| Compound | Case | Method | Remark | ⁷¹Ga QCC (C_Q) [MHz] | Electric field gradient asymmetry parameter |
|---|---|---|---|---|---|
| low-density amorphous InGaZnO₄ (5.53 g/cm³) | Ga atom (bonded to 4 O; 3.12 Å from the defect) at interstitial H (charge +1; as a hydroxyl; nearest metals Ga at 2.4 Å, Ga at 2.6 Å, Zn at 2.6 Å, Zn at 2.9 Å and Ga at 3.0 Å) | DFT (r2SCAN) | such values missed their lab check; a learned potential made the glass | 14.7 | 0.76 |